| crystal | space group | case | method | remark | site spin magnetisation (Voronoi-cell integration) [electrons] |
|---|---|---|---|---|---|
| o-HfO2 | No. 29 | Y_Hf-Zr_Hf, charge 0, spin 1/2, about C1 symmetry, nucleus: Hf with 7 O at 2.02 to 2.22 Å, 2.2 Å from the atom with the most spin | DD-PBE0 on HSE06 geometries | the electron may be partly the host's own | -0.018 |
| 3C-SiC | - | point defect Ni_Si, 3C polytype, charge -1, spin 3/2, about Td symmetry, nucleus: Si with 4 C at 1.88 to 1.89 Å, 6.16 Å from the atom with the most spin, mean of 12 alike | r2SCAN on HSE06 geometries | - | 0.002 |